First-principles data

compound	symmetry	functional	optical anisotropy Δn	optical index n
Li3Ca2SbO6	C2/m	r2SCAN0, of the electrons alone, at long wavelengths	0.077	1.725